reaction of H3PO4 with Ge(SiH3)3–OH (model compound for SiGe) that cleaves the Ge–O linkage in aqueous solution, 3 additional explicit water molecules, 1 M etchant, associative pathway, not the lowest path found; PBE0-D3(BJ)/SMD//B3LYP-D4 (remark: this method missed its lab check; rough, as a constrained structure stands in for a saddle); Gibbs energy of activation at 25 °C taken as the largest increase from the reactants or any preceding minimum 50.3 kJ mol⁻¹
SiCl3 on Mo3Si(110) with Si termination and an O precoverage of 8.9 per nm², in-plane cell area 1.35 nm²; rev-vdW-DF2 (remark: the layer has a lower arrangement that the search missed); d_min(Si_ads-Si_surf) 2.38 angstrom; longest Cl–Si bond in the adsorbed species 2.08 angstrom
monoclinic HfO2, complex of Cu in an interstitial position and a Sc-on-Hf substitution, q = +2; DFT (r2SCAN) (remark: such values missed their lab check, which had only other elements); initial-state Hf 4f BE shift vs. pristine bulk (one atom, 3.1 Å from defect center) 0.59 eV; initial-state Hf 4f BE shift vs. pristine bulk (one atom, 3.4 Å from defect center) 0.63 eV; initial-state Hf 4f BE shift vs. pristine bulk (one atom, 3.9 Å from defect center) 0.58 eV
non-crystalline In–Ga–Zn oxide with [In]:[Ga]:[Zn] = 1:1:4, In atom (bonded to 6 O; 3.64 Å from the defect) at an O vacancy (charge +2; the missing O was bonded to 1 Ga and 3 Zn; nearest metals Ga at 1.8 Å, Zn at 2.0 Å, Zn at 2.3 Å, Zn at 2.5 Å and Ga at 2.9 Å); DFT (r2SCAN) (remark: not checked against measurements; a learned potential made the glass; without the cell's charged background, about 0.2 eV higher per unit of positive charge; with the core hole its sign may differ); initial-state indium 1s core-electron binding energy minus its mean value in the film without defects -0.20 eV; initial-state contribution to the In 1s binding energy shift, referenced to the same atom with no defect present 0.45 eV
CeO2 [Fm-3m, No. 225], CaF2-type, under uniaxial tensile stress along [100]; DFT (r2SCAN) (remark: run without spin, though a magnetic state lies lower at the highest stress; past the first instability in r2SCAN); true tensile stress σ at ε = 52.5% 76.6 GPa; true tensile stress σ at ε = 55% 76.1 GPa; true tensile stress σ at ε = 57.5% 75.2 GPa
N on O's site in amorphous Ga-Zn oxide (Ga:Zn = 2:1), at an O site originally bonded to Ga at 1.80 Å, Ga at 1.84 Å, Zn at 2.13 Å, Fermi level at the conduction band minimum, against ½N2 and ½O2; DFT (r2SCAN) (remark: a learned potential made the glass; not checked against measurements, and a related check on crystals missed; a single hole may be bound too weakly; one site in one model; includes a lasting rearrangement of the glass); E_f (q = 0) 4.27 eV
α-Al2O3 [R-3c, No. 167], Bi-on-Al substitution, overall spin moment 1 μB when the defect charge is -1, 0 μB when it is -2; DFT (r2SCAN) (remark: such barriers missed their lab check, and real ones can be far lower); classical electron-capture energy barrier from the crossing of the configuration-coordinate curves, initial charge -1 0.14 eV; ΔE_b for e⁻ capture (Marcus), initial charge state -1 0.13 eV
monoclinic ZrO2 [P21/c, No. 14], complex of H in an interstitial position and an Al-on-Zr substitution, charge -1, spin 1/2, about C1 symmetry, nucleus: Zr with 7 O at 2.08 to 2.25 Å, 3.31 Å from the atom with the most spin; r2SCAN on HSE06 geometries (remark: hardly checked against measurements for such a metal; this charge is never the stable one; much of the isotropic part may be the PAW potential's error; the isotropic part is numerically unsure by about 3 MHz; the orbital term is left out, and may be large; the isotropic part lacks core polarization; in a test radical the isotropic part was over 25% off the all-electron value); ⁹¹Zr isotropic hyperfine coupling constant 21.6 MHz
an adlayer of atomic P on Al/Ru-terminated RuAl(110), 1.01 nm² cell; rev-vdW-DF2 (remark: not checked against measurements; at best metastable in rev-vdW-DF2; a forced packing, past saturation); mean reaction energy per adsorbate for forming the adlayer from PH3(g) and H2(g), at 17.8 nm⁻² -0.69 eV
the reaction WCl6(g) + 3 H2(g) → W(s) + 6 HCl(g); ωB97M(2) with measured sublimation enthalpies (remark: the same calculation in ωB97M-V missed its lab check); reaction enthalpy at 298 K 0.25 eV
gas-phase abstraction Sc(Me-amd)Cp2 + OH → Sc(CH3NC(CH2)NCH3)Cp2 + H2O, Me-amd: N,N'-dimethylacetamidinate; ωB97M-V//ωB97X-D3(BJ) (remark: this method missed its lab check on activation energies); enthalpy barrier at 298 K with respect to the free reactants on the doublet potential energy surface -1.6 kJ mol⁻¹
bixbyite In2O3 [Ia-3], Rh on In's site, on the In site with 6 O neighbours at a mean 2.18 Å, net spin 2 μB at charge +2 and 1 μB at charge +1; DFT (r2SCAN) (remark: the carrier changes its orbital on the way; the host also self-traps holes; such barriers missed their lab check, and real ones can be far lower); classical h⁺ capture barrier (CCD curve crossing, q_initial = +1) 0.07 eV; E_b (Marcus), hole capture, q = +1 0.07 eV
O_i near the a-HfO2/a-Al2O3 interface, interface 1, 1.9 Å inside the a-Al2O3, the +2 charge state binding to 1 Al and 2 Hf, the -2 state to 2 Al and 1 Hf; hybrid DFT (HSE06) (remark: one site in one model); total spin magnetic moment (q = 0) 0.00 Bohr magnetons; nearest-neighbor distance of the O atom, to O, charge state 0 1.418 angstrom; q_IAO(O), charge state 0 -0.42 e
F-substituted H/4H-SiC(000-1) (one H atop each outermost C, 12.2 H per nm² replaced), surface area of 0.98 nm² per cell; r2SCAN+rVV10 (remark: a rebuilt layer, which a real surface needn't reach; from a provisional projection; on the hexagonally stacked one of this polytype's two terraces); ⟨ICOHP⟩ of intact Si–C back bonds, before modification, surface Si sites taking up 1 added F -7.27 eV; post-modification mean ICOHP of surviving back bonds to C at surface Si bonded to 1 added F -7.25 eV
wurtzite AlN [P63mc], Ca on Al's site next to Li on Al's site, charge 0, spin 1/2, about C1 symmetry, nucleus: N with 1 N at 1.39 Å, 2 Al at 1.99 to 2.01 Å, 1 Li at 2.04 Å and 1 Ca at 2.48 Å, with the most spin; r2SCAN on HSE06 geometries; net unpaired spin inside the atomic Voronoi polyhedron 0.401 electrons
the gas-phase oxidative addition Ru(C6H6) + CH4 → RuH(C6H6)(CH3); ωB97X-D3(BJ) (ωB97X-V for some structures); ΔS_rxn at 298 K and 1 bar -131.4 J/(mol K); ZPE contribution to the enthalpy of reaction 1.9 kJ mol⁻¹
adsorbate-free CoSi2(111) cut to expose an intact Si-Co-Si sandwich layer, surface Co atom (bonded to 7 Si, and to In of the adsorbate; 0.6 Å below the adsorbate-free surface's top heavy atom) beside intact adsorbed InMe3, areal coverage of 0.91 per square nanometer; r2SCAN on r2SCAN+rVV10 geometries (remark: at best metastable, as a reacted form is lower); ground-state Bader charge of Co -1.18 e; Bader charge on Co in the core-hole state, including the charge of the hole -0.87 e
GaN(0001) having three Ga–OH and one Ga–H2O per four top-layer Ga atoms, with 8.6 Ga–OH per nm² then converted to Ga–Cl, reaction OH(surface) + HCl(g) → Cl(surface) + H2O(g), surface area of 1.05 nm² per cell; RPBE//r2SCAN+rVV10 (remark: not checked against measurements; a rebuilt layer, which a real surface needn't reach; the polar slab has an unscreened field; the starting surface has a lower form); coverage-averaged reaction energy, 0 → this coverage -0.30 eV; coverage-averaged reaction energy, 5.7 nm⁻² → this coverage 0.20 eV
beta-Ga2O3 [C2/m], Ir on Ga's site, on the Ga site with 6 O neighbours at a mean 2.00 Å, net spin 1 μB at charge +1 and 0 μB at charge 0; HISS (remark: such values missed their lab check); E(q = +1, R_eq of q = 0) − E(q = +1, R_eq of q = +1) 0.85 eV; Huang–Rhys factor in charge state +1, starting from the geometry of charge state 0 14; effective phonon energy at charge +1, +1/0 configuration coordinate 53 meV; E(q = 0, R_eq of q = +1) − E(q = 0, R_eq of q = 0) 0.87 eV; Huang–Rhys factor in charge state 0, starting from the geometry of charge state +1 15; effective phonon energy at charge 0, +1/0 configuration coordinate 53 meV
activated complex in the gas-phase protolytic reaction between NbCl2F3 and HCl that yields NbCl3F2 and HF, singlet pathway; ωB97X-D3(BJ); r_H–F (forming bond) 1.20 angstrom; H–F Mayer bond order (forming bond) 0.38
rutile TiO2 [P42/mnm], Mg on Ti's site next to a vacancy of O, charge +1, spin 1/2, about C1 symmetry, nucleus: O with 2 Ti at 1.99 to 2.24 Å and 1 Mg at 2.00 Å, with the most spin; r2SCAN on HSE06 geometries (remark: this charge is never the stable one); ¹⁷O quadrupole coupling constant -11.9 MHz; net unpaired spin inside the atomic Voronoi polyhedron 0.775 electrons
polar orthorhombic (Pca21) Hf0.5Zr0.5O2 with Eu on 12.5% of the cation sites and compensating vacancies on 3.12% of the O sites, stress-free, one quasi-random Hf14Zr14Eu4O62 cell, lowest unconstrained path found for polarization reversal in 32 formula units; DFT (LDA) (remark: not checked against measurements); switching barrier E_b 68.5 meV per formula unit
dehydrogenation of CH3CH2OH* to CH3CH2O* by adsorbed N,N'-dimethylacetamidinate to form the adsorbed amidine on Co(0001), HMe-amd: N,N'-dimethylacetamidine, Me-amd: N,N'-dimethylacetamidinate; optB88-vdW//rev-vdW-DF2 (remark: the same calculation in rev-vdW-DF2 missed its lab check); activation barrier with respect to the separately adsorbed reactants 0.07 eV
[Sc(H3SiO4)2(H2O)4]+ in aqueous media, octahedral, singlet, ligand bound by 2 O, protonated at O ×6; ligand, in any protonation state: silicate; ωB97M-V/SMD//B3LYP-D4 with no outer waters; lowest Sc–O(L) Wiberg bond order 0.69; max Sc–O(ligand) WBI 0.70; Sc–O_w Wiberg bond index (min) 0.29; max. WBI(Sc–OH2) 0.34
elementary step WO2F2* → WO2F* + F* on the Si termination of tetragonal WSi2(112) at 4.8 nm⁻² O precoverage, in-plane cell area 1.24 nm²; harmonic transition-state theory on optB88-vdW//rev-vdW-DF2 (remark: the same calculation in rev-vdW-DF2 missed its lab check on clean surfaces' barriers; the barrier may be too high, as the path starts above the reactants' lowest state; the saddle has no imaginary mode on a rigid slab; the surface itself rearranges; any barrier to entering the layer is left out); log10 of the reactive sticking coefficient at 300 °C, neglecting site blocking by the layer 0.0
ordered Hf0.5Zr0.5O2 [Pc, No. 7], complex of a Ti-on-Hf substitution and a Sc-on-Hf substitution, polar orthorhombic phase, Hf and Zr in alternate (001) planes, charge 0, spin 1/2, about C1 symmetry, nucleus: Sc with 7 O at 2.10 to 2.32 Å, part of the defect, 2.16 Å from the atom with the most spin; hybrid DFT (HSE06) (remark: transition-metal guests' couplings missed their lab check; a lower, rearranged state exists); ⁴⁵Sc principal hyperfine coupling constant (smallest in magnitude) -14.2 MHz; intermediate-magnitude principal value of the ⁴⁵Sc hyperfine tensor -14.8 MHz; largest-magnitude principal ⁴⁵Sc HFCC -15.3 MHz; ⁴⁵Sc hyperfine A_iso (core-polarization term) 1.33 MHz
one added water molecule (whole or as two hydroxyls) in amorphous In-Zn oxide (In:Zn = 1:3); HISS (remark: a learned potential made the glass; not checked against measurements, and a related check on crystals missed; the sites that gave a value needn't be typical); standard deviation over sites neighbouring voids of the molecule → 2 OH dissociation energy 0.18 eV
AlSb [F-43m, No. 216], O-on-Sb substitution, q = +1, with off-site relaxation of the oxygen atom; DFT (r2SCAN); off-center displacement of O 0.94 angstrom
amorphous InGaZnO4 surface carrying 6.9 × 10¹⁴ OH/cm², band of the bend of OH bonded to two Zn (mixed with the bend of OH bonded to Ga; bend of OH bonded to Al and In; the higher in wavenumber of 2 such; one mode per cell) at the reacting site before the step O-H* + O-AlCl2* → (O)2AlCl* + HCl (earlier: AlCl3 monomer binds at O-H and loses Cl as HCl), in-plane cell area of 1.2 nm²; r2SCAN+rVV10 (remark: one small patch, and a learned potential made the glass; other bonds also changed, which the equation doesn't show); proportion of the band due to the named motion 41 %
aqueous reaction Si(NH2)(OH)2-N(SiH3)2 + H2PO4⁻ (Si–N scission, SiN_x cluster model), 3 extra explicit H2O, [etchant] = 1 M, associative pathway; PBE0-D3(BJ)/SMD//B3LYP-D4 (remark: this method missed its lab check); relative Gibbs energy of the post-reaction complex (25 °C, separated reactants as zero) -17.4 kJ mol⁻¹
2×1-reconstructed Si(100) slab with both atoms of every dimer singly H-terminated, C atom (in C5H12CuNO; bonded to 2 H, N and C) of the adsorbed product of the step Si-H* + Cu(dmap)2 → Si-Cu(dmap)* + Hdmap (dmap = 1-dimethylamino-2-propoxo), areal coverage of 0.85 per square nanometer; HSE06 ΔSCF on r2SCAN+rVV10 geometries (remark: not checked against measurements; the product may have lower forms); C 1s binding energy shift relative to C bonded to 4 H in gas-phase CH4 -0.52 eV
(101) face of α-cristobalite SiO2 carrying 4.9 NH2 per nm², etch step (*O)3Si(NH2) + HF(g) + H2O(g) → (*O)2SiF(NH2) + *OH + H2O(g) (HF breaking the Si-O back bond, with H2O as the proton's relay), simulation cell of 1.63 nm²; transition-state theory on HSE06-D3(BJ)//r2SCAN+rVV10 with a CCSD(T) cluster correction (remark: r2SCAN+rVV10 missed its lab check on barriers; a lower path may exist; the products lie above the transition state; the surface is metastable, as it has a lower form); log10 of the rate constant in s⁻¹ for reaction from the adsorbed state at 25 °C -15.0; log10 of the rate constant in s⁻¹ for reaction from the adsorbed state at 250 °C -3.6; log10 of the rate constant in s⁻¹ for reaction from the adsorbed state at 600 °C 2.5